{"compound": "amorphous indium gallium zinc oxide with an atomic ratio of In:Ga:Zn = 2:3:1", "system": "O atom (neighbours Ga at 1.86 Å (which has 4 O), Ga at 2.04 Å (4 O), Zn at 2.13 Å (4 O), In at 2.20 Å (6 O); 2.71 Å from the defect) at an O vacancy holding two H (charge 0; as two H on metals; the missing O was bonded to 1 In and 2 Ga; nearest metals Ga at 1.8 Å, In at 2.1 Å, Ga at 2.5 Å, Zn at 3.3 Å and Ga at 3.4 Å)", "method": "r2SCAN", "remark": "such values missed their lab check; a learned potential made the glass", "¹⁷O quadrupole coupling C_Q (eQV_zz/h) [MHz]": -2.82, "η (EFG)": 0.44}
{"compound": "amorphous InGaZnO4 (cooled at 3 K/ps)", "system": "O atom (bonded to 1 In and 3 Zn; 3.58 Å from the defect) at an O vacancy holding two H (charge +2; as one H on metal and a hydroxyl; the missing O was bonded to 1 In, 1 Ga and 2 Zn; nearest metals Ga at 1.9 Å, Zn at 2.1 Å, Zn at 2.5 Å, In at 2.6 Å and Ga at 3.5 Å)", "method": "LAK on r2SCAN geometries", "remark": "such values missed their lab check; a learned potential made the glass; includes a lasting rearrangement of the glass", "¹⁷O quadrupole coupling C_Q (eQV_zz/h) [MHz]": -1.02}
{"compound": "amorphous In-Ga-Zn oxide (In:Ga:Zn = 2:1:1)", "system": "O atom (bonded to 2 In and 1 Ga at 1.87 to 2.19 Å), defect-free, quenched sample 2", "method": "LAK on r2SCAN geometries", "remark": "such values missed their lab check; a learned potential made the glass", "¹⁷O quadrupole coupling C_Q (eQV_zz/h) [MHz]": 5.01}
{"compound": "amorphous indium gallium zinc oxide with an atomic ratio of In:Ga:Zn = 2:2:1", "system": "O atom (bonded to 1 In and 2 Ga at 1.86 to 2.17 Å), defect-free, quenched sample 8", "method": "LAK on r2SCAN geometries", "remark": "such values missed their lab check; a learned potential made the glass", "¹⁷O quadrupole coupling C_Q (eQV_zz/h) [MHz]": 5.21}
{"compound": "glassy Ga2O3", "system": "O atom (bonded to 4 Ga; 3.16 Å from the defect) at an O vacancy holding one H (charge -1; as H on metal; the missing O was bonded to 3 Ga; nearest metals Ga at 1.7 Å, Ga at 1.9 Å, Ga at 2.3 Å, Ga at 3.4 Å and Ga at 3.6 Å)", "method": "HSE06 on r2SCAN geometries", "remark": "such values missed their lab check; a learned potential made the glass; metals trap two of the electrons, and in HSE06 such forms are almost never as stable as charge +1", "¹⁷O quadrupole coupling C_Q (eQV_zz/h) [MHz]": -2.64}
{"compound": "amorphous indium gallium zinc oxide with an atomic ratio of In:Ga:Zn = 4:2:3", "system": "O atom (bonded to 3 In and 1 Zn; 3.31 Å from the defect) at interstitial H (charge +1; as a hydroxyl; nearest metals In at 2.6 Å, In at 2.7 Å, Zn at 2.9 Å, In at 3.2 Å and In at 3.3 Å)", "method": "r2SCAN", "remark": "such values missed their lab check; a learned potential made the glass", "¹⁷O quadrupole coupling C_Q (eQV_zz/h) [MHz]": 2.39, "η (EFG)": 0.75}
{"compound": "amorphous indium gallium zinc oxide with an atomic ratio of In:Ga:Zn = 1:1:2", "system": "O atom (bonded to 2 In and 2 Zn at 1.95 to 2.14 Å), defect-free, quenched sample 1", "method": "HSE06 on r2SCAN geometries", "remark": "such values missed their lab check; a learned potential made the glass", "¹⁷O quadrupole coupling C_Q (eQV_zz/h) [MHz]": -2.01}
{"compound": "amorphous indium gallium zinc oxide with an atomic ratio of In:Ga:Zn = 4:1:1", "system": "O atom (bonded to 4 In; 2.65 Å from the defect) at an O vacancy holding one H (charge -1; as H on metal; the missing O was bonded to 4 In; nearest metals Ga at 1.7 Å, In at 1.7 Å, In at 1.8 Å, In at 3.2 Å and Zn at 3.6 Å)", "method": "HSE06 on r2SCAN geometries", "remark": "such values missed their lab check; a learned potential made the glass; it may ionize in a larger cell; metals trap two of the electrons, and in HSE06 such forms are almost never as stable as charge +1", "¹⁷O quadrupole coupling C_Q (eQV_zz/h) [MHz]": -1.76}
{"compound": "amorphous indium-zinc oxide (1:2 In:Zn)", "system": "O atom (bonded to 2 In and 1 Zn; 3.57 Å from the defect) at an O vacancy holding one H (charge +1; as H on metal; the missing O was bonded to 2 In and 2 Zn; nearest metals Zn at 1.9 Å, In at 2.1 Å, In at 2.3 Å, Zn at 2.9 Å and Zn at 3.5 Å)", "method": "r2SCAN", "remark": "such values missed their lab check; a learned potential made the glass", "¹⁷O quadrupole coupling C_Q (eQV_zz/h) [MHz]": 3.69, "η (EFG)": 0.15}
{"compound": "amorphous gallium-zinc oxide (1:2 Ga:Zn)", "system": "O atom (bonded to 2 Ga and 1 Zn; 3.35 Å from the defect) at interstitial H (charge -1; as H on metal; nearest metals Zn at 1.6 Å, Zn at 1.8 Å, Zn at 2.8 Å, Zn at 3.2 Å and Ga at 3.3 Å)", "method": "r2SCAN", "remark": "such values missed their lab check; a learned potential made the glass; usually not the lowest form at this charge; includes a lasting rearrangement of the glass", "¹⁷O quadrupole coupling C_Q (eQV_zz/h) [MHz]": 5.44, "η (EFG)": 0.80}
{"compound": "amorphous indium-gallium oxide (3:1 In:Ga)", "system": "O atom (bonded to 2 In and 2 Ga at 1.84 to 2.41 Å), defect-free, quenched sample 4", "method": "HSE06 on r2SCAN geometries", "remark": "such values missed their lab check; a learned potential made the glass", "¹⁷O quadrupole coupling C_Q (eQV_zz/h) [MHz]": -3.44}
{"compound": "amorphous In-Ga-Zn oxide (In:Ga:Zn = 1:3:6)", "system": "O atom (bonded to 1 Ga and 3 Zn at 1.88 to 2.07 Å), defect-free, quenched sample 1", "method": "LAK on r2SCAN geometries", "remark": "such values missed their lab check; a learned potential made the glass", "¹⁷O quadrupole coupling C_Q (eQV_zz/h) [MHz]": -3.13}
{"compound": "amorphous indium gallium zinc oxide with an atomic ratio of In:Ga:Zn = 5:1:3", "system": "O atom (bonded to 1 In, 2 Ga and 1 Zn at 1.90 to 2.27 Å), defect-free, quenched sample 2", "method": "HSE06 on r2SCAN geometries", "remark": "such values missed their lab check; a learned potential made the glass", "¹⁷O quadrupole coupling C_Q (eQV_zz/h) [MHz]": 3.15}
{"compound": "amorphous indium-gallium oxide (1:1 In:Ga)", "system": "O atom (bonded to 2 In and 1 Ga; 3.00 Å from the defect) at an O vacancy holding one H (charge +1; as H on metal; the missing O was bonded to 2 In and 2 Ga; nearest metals In at 2.2 Å, Ga at 2.4 Å, Ga at 2.4 Å, In at 2.8 Å and Ga at 3.4 Å)", "method": "r2SCAN", "remark": "such values missed their lab check; a learned potential made the glass", "¹⁷O quadrupole coupling C_Q (eQV_zz/h) [MHz]": 5.98, "η (EFG)": 0.73}
{"compound": "amorphous In2O3", "system": "O atom (bonded to 4 In at 2.05 to 2.31 Å), defect-free, quenched sample 3", "method": "LAK on r2SCAN geometries", "remark": "such values missed their lab check; a learned potential made the glass", "¹⁷O quadrupole coupling C_Q (eQV_zz/h) [MHz]": 2.27}
{"compound": "amorphous In-Ga-Zn oxide (In:Ga:Zn = 1:4:1)", "system": "O atom (bonded to 1 In and 2 Ga at 1.84 to 2.21 Å), defect-free, quenched sample 1", "method": "HSE06 on r2SCAN geometries", "remark": "such values missed their lab check; a learned potential made the glass", "¹⁷O quadrupole coupling C_Q (eQV_zz/h) [MHz]": 6.03}
{"compound": "amorphous indium gallium zinc oxide with an atomic ratio of In:Ga:Zn = 3:1:2", "system": "O atom (bonded to 3 In at 2.05 to 2.20 Å), defect-free, quenched sample 3", "method": "r2SCAN with semicore states", "remark": "such values missed their lab check; a learned potential made the glass", "¹⁷O quadrupole coupling C_Q (eQV_zz/h) [MHz]": 3.07}
{"compound": "amorphous In-Ga-Zn oxide (In:Ga:Zn = 2:1:2)", "system": "O atom (bonded to 3 In and 1 Zn; 3.20 Å from the defect) at interstitial H (charge -1; as H on metal; nearest metals Ga at 1.7 Å, In at 1.9 Å, In at 3.0 Å, Ga at 3.0 Å and In at 3.2 Å)", "method": "r2SCAN", "remark": "such values missed their lab check; a learned potential made the glass; usually not the lowest form at this charge", "¹⁷O quadrupole coupling C_Q (eQV_zz/h) [MHz]": 1.90, "η (EFG)": 0.17}
{"compound": "amorphous gallium-zinc oxide (5:1 Ga:Zn)", "system": "O atom (bonded to 3 Ga at 1.84 to 1.89 Å), defect-free, quenched sample 2", "method": "HSE06 on r2SCAN geometries", "remark": "such values missed their lab check; a learned potential made the glass", "¹⁷O quadrupole coupling C_Q (eQV_zz/h) [MHz]": 6.61}
{"compound": "amorphous indium gallium zinc oxide with an atomic ratio of In:Ga:Zn = 2:1:3", "system": "O atom (bonded to 2 In, 1 Ga and 1 Zn; to 1 In, 1 Ga and 2 Zn without the defect; 2.58 Å from the defect) at an O vacancy holding one H (charge +1; as H on metal; the missing O was bonded to 2 In and 2 Zn; nearest metals In at 1.9 Å, Zn at 1.9 Å, In at 2.4 Å, Zn at 2.4 Å and Zn at 3.7 Å)", "method": "HSE06 on r2SCAN geometries", "remark": "such values missed their lab check; a learned potential made the glass; the sign means little, as η is near 1", "¹⁷O quadrupole coupling C_Q (eQV_zz/h) [MHz]": 3.62}
{"compound": "amorphous indium gallium zinc oxide with an atomic ratio of In:Ga:Zn = 1:1:4", "system": "O atom (bonded to 1 In, 1 Ga and 1 Zn; 3.68 Å from the defect) at interstitial H (charge +1; as a hydroxyl; nearest metals Zn at 2.3 Å, Ga at 2.5 Å, Zn at 2.5 Å, In at 2.6 Å and Zn at 2.9 Å)", "method": "HSE06 on r2SCAN geometries", "remark": "such values missed their lab check; a learned potential made the glass; includes a lasting rearrangement of the glass", "¹⁷O quadrupole coupling C_Q (eQV_zz/h) [MHz]": 5.29}
{"compound": "amorphous In-Ga-Zn oxide (In:Ga:Zn = 1:3:2)", "system": "O atom (bonded to 1 In, 1 Ga and 1 Zn; 3.61 Å from the defect) at an O vacancy (charge +2; the missing O was bonded to 2 In, 1 Ga and 1 Zn; nearest metals In at 2.1 Å, Ga at 2.2 Å, Zn at 2.5 Å, Zn at 3.6 Å and In at 3.6 Å)", "method": "LAK on r2SCAN geometries", "remark": "such values missed their lab check; a learned potential made the glass", "¹⁷O quadrupole coupling C_Q (eQV_zz/h) [MHz]": 4.13}
{"compound": "amorphous In-Ga-Zn oxide (In:Ga:Zn = 3:2:1)", "system": "O atom (bonded to 1 In and 2 Ga at 1.85 to 2.09 Å), defect-free, quenched sample 1", "method": "r2SCAN with semicore states", "remark": "such values missed their lab check; a learned potential made the glass", "¹⁷O quadrupole coupling C_Q (eQV_zz/h) [MHz]": 4.04}
{"compound": "amorphous indium-zinc oxide (1:1 In:Zn)", "system": "O atom (bonded to 4 In; 3.55 Å from the defect) at interstitial H (charge -1; as a hydroxyl; nearest metals Zn at 2.3 Å, In at 2.5 Å, In at 2.6 Å, In at 2.8 Å and In at 2.8 Å)", "method": "r2SCAN", "remark": "such values missed their lab check; a learned potential made the glass; metals trap two of the electrons, and in HSE06 such forms are almost never as stable as charge +1; includes a lasting rearrangement of the glass", "¹⁷O quadrupole coupling C_Q (eQV_zz/h) [MHz]": -3.72, "η (EFG)": 0.73}